Computed values

1. Ba4CeMn3O12 (R-3m), P at the O position (PO) (6-fold site), on 1 of 36 sublattice sites: HSE (remark: not the ground state) theoretical widest gap near the Fermi level 1.807 eV, theoretical gap between filled and empty levels 1.807 eV, net spin moment of the cell 28 μB, largest spin moment on one atom 2.994 μB